Calculated properties

* amorphous InGaZnO₄ surface carrying 6.9 × 10¹⁴ OH/cm², band of the bend of OH bonded to Al and In (mixed with the bend of OH bonded to Ga and In; the higher in wavenumber of 2 such; one mode per cell) at the reacting site after the step O-H* + O-AlCl2* → (O)2AlCl* + HCl (earlier: AlCl3 monomer binds at O-H and loses Cl as HCl), simulation cell of 1.2 nm²: DFT (PBEsol) (remark: not checked against measurements; one small patch, and a learned potential made the glass; other bonds also changed, which the equation doesn't show; the product may have lower forms; rough, from few k-points) sum of the two in-plane components of the infrared intensity per cell 300 km/mol
* (101)-oriented alpha-cristobalite SiO₂ with 4.9 Q3 Si-OH surface sites per nm², band of the O-H stretch of weakly hydrogen-bonded OH bonded to Si (the lower in wavenumber of 2 such; one mode per cell) at the reacting site before the step Ga-O-H* + HfCl4 → Ga-O-HfCl3* + HCl (earlier: GaMe3 binds at O-H and loses Me as CH4, then H2O replaces the grafted group's Me with OH, releasing CH4 (twice)), simulation cell of 1.6 nm²: r²SCAN+rVV10 (remark: not checked against measurements) IIR per cell (E ⊥ surface) 17 km/mol
* aminated monoclinic HfO₂(001) with 3.8 bridging NH₂ and 3.8 bridging OH per nm², band of the O-H stretch of hydrogen-bonded OH bonded to two Hf (3 modes per cell) at the reacting site before the step N-H* + HfCl4 → N-HfCl3* + HCl, simulation cell of 1.1 nm²: DFT (PBEsol) (remark: not checked against measurements; rough, from few k-points) sum of the two in-plane components of the infrared intensity per cell 7800 km/mol
* β-Si₃N₄(0001) surface terminated with 6.0 NH₂ and 6.0 NH per nm², band of the wag of NH2 bonded to two Si (one mode per cell) at the reacting site after the step N-H* + MoF6 → N-MoF5* + HF, simulation cell of 1.5 nm²: DFT (PBEsol) (remark: not checked against measurements; other bonds also changed, which the equation doesn't show; the product may have lower forms) IIR per cell (E ⊥ surface) 11 km/mol
* amorphous Al2O3 with 7.2 OH per nm², band of the O-H stretch of weakly hydrogen-bonded OH bonded to Al (one mode per cell) at the reacting site after the step O-H* + HfCl4 → O-HfCl3* + HCl, 1.1 nm² cell: DFT (PBEsol) (remark: not checked against measurements; one small patch, and a learned potential made the glass; other bonds also changed, which the equation doesn't show; the product may have lower forms; rough, from few k-points) sum of the two in-plane components of the infrared intensity per cell 590 km/mol
* bare Si(001)-2×1, band of the rock of AsH2 bonded to Si (one mode per cell) at the reacting site after the step AsH3(g) → AsH2* + H* (at the two atoms of one dimer (bare Si and bare Sn)), simulation cell of 2.4 nm²: rev-vdW-DF2 (remark: not checked against measurements; the product may have lower forms) IIR per cell (E ⊥ surface) 2.7 km/mol
* uncovered (111) face of rhodium, band of the Al-C stretch of CH3 bonded to Al (mixed with the rock of CH3 bonded to Al; one mode per cell) at the reacting site before the step Cl* + AlMe2* → AlMe2Cl (earlier: AlMe2Cl monomer dissociates at its bond to Cl), simulation cell of 1.0 nm²: rev-vdW-DF2 (remark: not checked against measurements) IIR per cell (E ⊥ surface) 17 km/mol
* uncovered (0001) face of ruthenium, band of the skeletal bend at N bonded to two C and two Ru (mixed with the rock of CH3 bonded to N; symmetric Ru-N stretch of N bonded to two C and two Ru; the highest in wavenumber of 3 such; one mode per cell) at the reacting site before the step NMe2* + H* → HNMe2 (earlier: HNMe2 dissociates at a bond to H), simulation cell of 1.0 nm²: r²SCAN+rVV10 (remark: not checked against measurements) IIR per cell (E ⊥ surface) 0.1 km/mol
* uncovered (110) face of molybdenum, band of the antisymmetric deformation of CH3 bonded to Mo and Si (mixed with the umbrella of CH3 bonded to N; the higher in wavenumber of 2 such; 2 modes per cell) at the reacting site after the step SiMe3(NMe2) → SiMe3* + NMe2*, simulation cell of 1.1 nm²: rev-vdW-DF2 (remark: not checked against measurements; the product may have lower forms) IIR per cell (E ⊥ surface) 0.1 km/mol
* Ge(110) slab with H atoms on the remaining surface sites, band of the bend of GeH bonded to three Ge (4 modes per cell) at the reacting site after the step SiH4(g) → SiH3* + H* (at two bonded surface atoms (bare Ge and bare Ge)), simulation cell of 1.4 nm²: DFT (PBEsol) (remark: not checked against measurements; the product may have lower forms) IIR per cell (E ⊥ surface) 2.3 km/mol
* uncovered (111) face of iridium, band of the Ir-C stretch of CH2 bonded to C and Ir (2 modes per cell) at the reacting site after the step ZnEt* → Zn* + Et* (earlier: ZnEt2 dissociates at its bond to Et), simulation cell of 1.0 nm²: r²SCAN+rVV10 (remark: not checked against measurements; noisy force constants; the product may have lower forms) IIR per cell (E ⊥ surface) 0.2 km/mol